Computed values

crystal	space group	system	functional	bulk modulus B0 [GPa]	experimental value
fluorite-type Sn2Pt	-	-	PBE	91	-
ZnPtLiNa	#216	-	r²SCAN	69	-
MnKCl4	#2	-	r2SCAN+U+rVV10	20	-
TbAcFe2O6	Pmc21	-	r2SCAN+U	179	-
Au3LiS2	#72	-	r2SCAN+rVV10	49	-
Rh2PrB2	#70	without spin polarization	PBE	167	-
Pt2RbS3	#166	-	r²SCAN	36	-
B2O3	#176	-	r2SCAN+rVV10	38	B2O3 (amorphous, glass): bulk modulus = 14.2 GPa (ultrasonic)
ReTiSi	#189	-	r²SCAN	238	-
Heusler Pd2ZrAl	Fm-3m	-	r²SCAN	160	-
Ir2NiRe2	#139	-	r²SCAN	320	-
Ta3Ni4Si4	Immm	-	PBE	210	-